DFT results

| compound | symmetry | case | method | result |
|---|---|---|---|---|
| (11-20)-oriented HgZn2Te3 surface | No. 156 | thickness t = 6.6 Å | HSE06@PBE | EA 3.44 eV |
| Sb6SSe4Te4 | No. 8 | two-dimensional crystal, 1 monolayer | rVV10 | calculated Eg (direct) 0.968 eV |
| Mg3Zn2CdTe6 | No. 8 | - | PET-OMat-S (machine-learned potential) | bulk modulus 36 GPa |
| (110)-oriented niobium monoxide surface | No. 221 | thickness t = 16.8 Å | DFT-PBE | density of states within about 0.2 eV of the Fermi energy 0.511 states/eV per atom |